Formula	Symmetry	Theory	Mixing enthalpy with respect to I-4 AgHgPS4 and I-4 AgCdPS4 [meV per atom]
Ag3Cd2HgP3S12	C2	hybrid DFT (HSE06)	-0.036